Within r2SCAN, potassium lutetium sulfide (KLuS2) (R-3m, No. 166) is found to have an electron band mass of 0.52 m_e.